Simulation summary

Calculations on the (0 1 0) surface plane of ordered Mg0.25Cd0.75S0.25Se0.75 in Cm (film 10.6 angstroms in thickness) with PBEsol+D3(BJ) (remark: doubtful: it includes the strain energy of another functional's geometry) yield a surface energy of 0.62 J/m². Calculations on the (110) surface of V3GaC in Cmcm (11.3 Å film) with DFT-r2SCAN yield a surface energy of 2.96 J/m². Calculations on the (010) surface of cotunnite HfO2 in Pnma (9.9 Å film) with SevenNet-0 (machine-learned potential) yield a surface energy of 0.98 J/m². With PET-OMat-S (machine-learned potential), we obtain for the (0 0 1) surface plane of CaNi4Sn6 in I-42m (film 14.0 angstroms in thickness) a surface energy of 0.51 J/m². With r2SCAN+rVV10, we obtain for the (0 0 1) surface plane of γ-MnO2 in C2/m (film 19.6 angstroms in thickness) (remark: not the ground state) a surface energy of 1.20 J/m². With PET-OMat-S (machine-learned potential), we obtain for the (1 0 0) surface plane of tetragonal CsAuBr3 perovskite (film 7.6 angstroms in thickness) a surface energy of 0.06 J/m². With MACE-MPA-0 (machine-learned potential), we obtain for the (001) surface of CuTa2O6 in P-1 (11.9 Å film) (remark: not the ground state) a surface energy of 1.20 J/m². Calculations on the (10-10) surface plane of SrPt2Ge in P63/mmc (film 11.3 angstroms in thickness) with MS-B86bl (remark: doubtful: it includes the strain energy of another functional's geometry) yield a surface energy of 1.33 J/m². Calculations on the (1 1 0) surface plane of YAuCuIn in F-43m (film 4.8 angstroms in thickness) with DFT-r2SCAN yield a surface energy of 1.11 J/m². Calculations on the (11-20) surface plane of NaIrS2 in P-3m1 (film 7.3 angstroms in thickness) with DFT-r2SCAN yield a surface energy of 1.21 J/m². With SevenNet-l3i5 (machine-learned potential), we obtain for the (0 1 0) surface plane of PdAu6In2 in C2/m (film 4.1 angstroms in thickness) (remark: doubtful: the cells may differ in a second way, such as a distortion that only some of them made, so their differences needn't come from the stated change) a surface energy of 0.76 J/m². Calculations on the (11-20) surface plane of Y2BiTe in R-3m (film 10.9 angstroms in thickness) with DFT-PBEsol yield a surface energy of 0.91 J/m². With MEAM (force field), we obtain for the (010) surface of PtNi2 in C2/m (5.5 Å film) a surface energy of 2.01 J/m². Calculations on the (110) surface of Heusler TiPd2Sn in Fm-3m (9.0 Å film) with PET-MAD-S 1.6 (machine-learned potential) yield a surface energy of 1.24 J/m². With DFT-HSE06, we obtain for the (1 1 0) surface plane of YScIrNi in F-43m (film 9.2 angstroms in thickness) (remark: doubtful: it includes the strain energy of another functional's geometry) a surface energy of 1.30 J/m². With DFT-HSE06, we obtain for the (1 0 0) surface plane of MnNi2Zn in I4/mmm (film 7.5 angstroms in thickness) (remark: doubtful: it includes the strain energy of another functional's geometry) a surface energy of 1.65 J/m². With DFT-HSE06, we obtain for the (0 1 0) surface plane of ordered In0.2Ga0.2Al0.6Sb in Cm (film 6.6 angstroms in thickness) a surface energy of 0.59 J/m². Calculations on the (1 1 0) surface plane of MgHfNiZn in F-43m (film 4.4 angstroms in thickness) with vdW-DF-cx (remark: doubtful: it includes the strain energy of another functional's geometry) yield a surface energy of 1.80 J/m². Calculations on the (1 0 0) surface plane of Pt4ZnAl3 in I4/mmm (film 10.0 angstroms in thickness) with r2SCAN+SOC (remark: doubtful: it includes the strain energy of another functional's geometry) yield a surface energy of 1.55 J/m². With DFT-PBEsol, we obtain for the (11-20) surface of Ba2AuSi in R3m (6.7 Å film) a surface energy of 0.56 J/m². Calculations on the (11-20) surface plane of Au2In2SnBi in R3m (film 6.9 angstroms in thickness) with HSEsol (remark: doubtful: it includes the strain energy of another functional's geometry) yield a surface energy of 0.67 J/m². With vdW-DF-cx, we obtain for the (11-20) surface of Cd3S2Te in P3m1 (4.3 Å film) (remark: doubtful: it includes the strain energy of another functional's geometry) a surface energy of 0.38 J/m². With PET-MAD-S 1.6 (machine-learned potential), we obtain for the (0 1 0) surface plane of In2Al in Fddd (film 4.8 angstroms in thickness) a surface energy of 0.55 J/m². With PET-MAD-S 1.6+D3(BJ) (machine-learned potential), we obtain for the (1 0 0) surface plane of ordered Ga0.2Al0.8N in I-4 (film 3.5 angstroms in thickness) a surface energy of 3.85 J/m².